Simulation summary

1. anatase-type TiO₂–SnO₂ superlattice with (100) stacking, 2 and 1 cation planes in turn, stress-free: HSE06 on r²SCAN+rVV10 geometries (remark: not checked against measurements) energy relative to 0.667 anatase TiO2 + 0.333 rutile SnO2 150.8 meV per formula unit